DFT results

Bi4Ge3O12 [I-43d], Ag substituting for Ge, 1 in 6 by DFT-LDA (remark: doubtful: it includes the strain energy of another functional's geometry) => substitution energy E_sub 7.2 eV
WMoSi3C5 [R3m], B_{C} (next to 1 Mo and 3 Si), 1 in 20 by r2SCAN meta-GGA => substitution energy E_sub 1.1 eV
HfZrCN [P3m1], O_{N} (site 1 of 3), 1 in 9 by r2SCAN meta-GGA => substitution energy E_sub -1.4 eV
Sn5Ge4Si3 [P3m1], Pb_{Si} (next to 3 Ge and 1 Sn), 1 in 9 by vdW-DF2 (remark: doubtful: it includes the strain energy of another functional's geometry) => substitution energy E_sub -0.2 eV
V6FeIr [Pm-3], Co_{Fe}, 1 in 4 by HSE06 hybrid DFT (remark: doubtful: it includes the strain energy of another functional's geometry) => substitution energy E_sub -0.9 eV
ordered CdSe0.625Te0.375 [Pm], Cl_{Se} (site 1 of 5), 1 in 10 by HSE06 hybrid DFT (remark: doubtful) => substitution energy E_sub 0.8 eV
Mg3RhIn3 [P63/mmc], Ga substituting for In, 1 in 12 by r2SCAN meta-GGA => substitution energy E_sub 0.1 eV
B2 TiCo [Pm-3m], Bi substituting for Ti, 1 in 16 by MS1 (remark: doubtful: it includes the strain energy of another functional's geometry) => substitution energy E_sub 1.6 eV
Li3NbO4 [P2/c], Zn_{Li} (site 2 of 3), 1 in 12 by r2SCAN meta-GGA => substitution energy E_sub 3.4 eV
La2Cu4Ga3Sn [C222], Si_{Ga} (5-fold site), 1 in 9 by r2SCAN meta-GGA (remark: doubtful: it includes the strain energy of another functional's geometry) => substitution energy E_sub -0.5 eV
CuAu-ordered CuInS2, Ge_{Cu}, 1 in 8 by r2SCAN meta-GGA => substitution energy E_sub 2.7 eV
CaGeO3 wollastonite [P-1], S_{O} (site 8 of 9), 1 in 18 by HSE06 hybrid DFT => substitution energy E_sub 3.1 eV
MgCd3Se3Te [P3m1], Br_{Se} (site 3 of 3), 1 in 12 by DFT (PBEsol) => substitution energy E_sub 0.6 eV
Mg2SiO4 [P-3m1], Cu_{Mg} (site 2 of 2), 1 in 12 by PET-OMat-S+D3(BJ) (machine-learned potential) => substitution energy E_sub 5.3 eV
CuAsO4 [I-4], Zn_{Cu}, 1 in 4 by DFT (PBEsol) => substitution energy E_sub -1.0 eV
ordered PtSe1.6Te0.4 [P-1], Sb_{Se} (site 1 of 4), 1 in 16 by r2SCAN meta-GGA (remark: doubtful: it includes the strain energy of another functional's geometry) => substitution energy E_sub 0.1 eV
Ti2VO5 [C2/c], Pb_{Ti}, 1 in 8 by r2SCAN meta-GGA => substitution energy E_sub 6.0 eV
ZrTiSe4 [P2/m], Sc substituting for Zr, 1 in 4 by r2SCAN+rVV10 (remark: doubtful: it includes the strain energy of another functional's geometry) => substitution energy E_sub 0.0 eV
VPt8 [I4/mmm], Li_{Pt} (next to 10 Pt and 2 V), 1 in 24 by SevenNet-0 (machine-learned potential) => substitution energy E_sub -1.2 eV
Hf3Te2 [I4/mmm], Mo_{Hf} (13-fold site), 1 in 15 by HSE06+D3(BJ) => substitution energy E_sub 1.6 eV
MgHgTe2 [P3m1], Ag substituting for Mg, 1 in 9 by r2SCAN meta-GGA => substitution energy E_sub 2.5 eV
ZrMnGe2 [P4/nmm], vanadium atom occupying a manganese lattice site, 1 in 8 by PET-OMat-S (machine-learned potential) => substitution energy E_sub 0.1 eV
Hf2TiSiO8 [I-4m2], Bi substituting for Ti, 1 in 4 by DFT (PBEsol) => substitution energy E_sub 8.1 eV
MgGa2Te4 [I-4], Cd_{Mg}, 1 in 5 by r2SCAN meta-GGA => substitution energy E_sub 0.9 eV